First-principles data

An ordered alloy formed by replacing 1 out of every 8 Al atoms with Ge in AlN (space group P6₃mc, no. 186) (wurtzite structure, neutral Al7GeN8 cell of symmetry P3m1, in tension along [0001], other stresses relaxed) was studied in HSE06 on r²SCAN geometries (remark: on a coarse k-mesh that may miss the band edges), where its HOMO–LUMO gap at the maximum r2SCAN stress (zero if the dopant introduces carriers) equals 0.00 eV.

GaN (space group P6₃mc, no. 186) (wurtzite structure, in shear on (10-11) along [-12-10], other stresses relaxed) was studied in r²SCAN (remark: on a k-mesh that may miss the band edges), where its calculated energy gap E_g at a shearing strain of 17.5% equals 1.66 eV, its calculated energy gap E_g at a shearing strain of 21% equals 1.52 eV, its calculated energy gap E_g at a shearing strain of 24.5% equals 1.40 eV, its calculated energy gap E_g at a shearing strain of 28% equals 1.28 eV, its calculated energy gap E_g at a shearing strain of 31.5% equals 1.22 eV and its calculated energy gap E_g at a shearing strain of 33.2% equals 1.21 eV.

Cleavage along the (110) plane of C (space group Fd3̄m, no. 227) (cut between atomic planes 1.26 Å apart) was studied in r²SCAN (remark: on a k-mesh that may miss the band edges), where its calculated E_g with the two halves rigidly pulled apart by 1.05 Å equals 0.00 eV, its calculated E_g with the two halves rigidly pulled apart by 1.4 Å equals 0.00 eV, its calculated E_g with the two halves rigidly pulled apart by 1.9 Å equals 0.00 eV, its calculated E_g with the two halves rigidly pulled apart by 2.6 Å equals 0.00 eV and its calculated E_g with the two halves rigidly pulled apart by 3.6 Å equals 0.00 eV.

Ge (space group Fd3̄m, no. 227) (in shear on (111) along [1-10], other stresses relaxed) was studied in r²SCAN (remark: on a k-mesh that may miss the band edges), where its calculated energy gap E_g at a shearing strain of 0% equals 0.31 eV, its calculated energy gap E_g at a shearing strain of 1.4% equals 0.24 eV, its calculated energy gap E_g at a shearing strain of 3.5% equals 0.14 eV, its calculated energy gap E_g at a shearing strain of 7% equals 0.00 eV, its calculated energy gap E_g at a shearing strain of 10.5% equals 0.00 eV and its calculated energy gap E_g at a shearing strain of 14% equals 0.00 eV.

An ordered alloy formed by replacing 1 out of every 32 Si atoms with As in Si (space group Fd3̄m, no. 227) (neutral Si31As cell of symmetry I-43m, in tension along [111], other stresses relaxed) was studied in HSE06 on r²SCAN geometries (remark: on a coarse k-mesh that may miss the band edges), where its HOMO–LUMO gap at the maximum r2SCAN stress (zero if the dopant introduces carriers) equals 0.00 eV.

GaAs (space group F4̄3m, no. 216) (in tension along [110], other stresses relaxed) was studied in r²SCAN (remark: on a coarse k-mesh that may miss the band edges), where its energy gap E_g at the strain of maximum r2SCAN stress equals 0.00 eV.

Within HSE06 on r²SCAN geometries, SiC (space group F4̄3m, no. 216) (in shear on (111) along [-1-12], other stresses relaxed) (remark: on a coarse k-mesh that may miss the band edges) is found to have an energy gap E_g at the strain of maximum r2SCAN stress of 0.04 eV.

MgO (space group Fm3̄m, no. 225) (in shear on (111) along [11-2], other stresses relaxed) was studied in r²SCAN (remark: past the first instability in r2SCAN; on a coarse k-mesh that may miss the band edges), where its energy gap E_g at the strain of maximum r2SCAN stress equals 3.25 eV.

Within HSE, the Σ17 (410)[001] symmetric tilt grain boundary in rutile TiO2 (remark: from thin grains and few k-points, so it can be tenths of an eV off; the two grains' band edges are offset, which narrows the gap; may depend on the cell's size) is found to have a calculated Eg of 2.86 eV, a highest occupied level minus bulk valence band maximum of -0.16 eV and a lowest unoccupied level relative to the bulk conduction band minimum of 0.05 eV.